r2SCAN predicts that K2Li(NH2)3 (P42/m) has a root-mean-square displacement of K along one axis at 0 K of 0.067 angstrom, a root-mean-square displacement of Li along one axis at 0 K of 0.091 angstrom, a root-mean-square displacement of N along one axis at 0 K of 0.082 angstrom and a root-mean-square displacement of H along one axis at 0 K of 0.174 angstrom.

r²SCAN + SOC predicts that electron transport in monoclinic SnW2O8 (P2/c) has a maximum power factor divided by relaxation time at room temperature of 4.7 ×10¹⁰ W/(m K² s), a maximum power factor divided by relaxation time at 600 K of 13 ×10¹⁰ W/(m K² s) and a maximum power factor divided by relaxation time at 900 K of 19 ×10¹⁰ W/(m K² s).